Computed values

We ran PBEsol on HSE06 geometries on a Zr–Sc defect pair (ZrAl–ScAl) in wurtzite AlN in P63mc, #186 (charge -1, spin 1, about Cs symmetry, nucleus: Al with 4 N at 1.80 to 1.91 Å, 3.2 Å from the atom with the most spin, mean of 2 alike) and found that its ²⁷Al quadrupolar coupling constant is -4.16 MHz and its Voronoi spin population of the atom is 0.015 electrons.